First-principles data

Ca-Pd-Ag compound Ca5Pd4Ag (#123) | DFT-r2SCAN | states at the Fermi level: 0.31 per eV per atom
CH6N5NaO3 (#15) | r²SCAN+rVV10 | volume: 9.5 Å³ per atom